Calculated properties

MgZnCl4 (Cmmm)
functional: PBEsol+D3(BJ)
volume per atom: 20.3 Å³ per atom

NaInO2 (No. 166)
functional: PBEsol
volume per atom: 15.2 Å³ per atom

Hg6S3Se2Te (No. 156)
functional: Stillinger-Weber (force field)
volume per atom: 27.3 Å³ per atom

La5ScO9 (P3m1)
functional: LDA
volume per atom: 14.8 Å³ per atom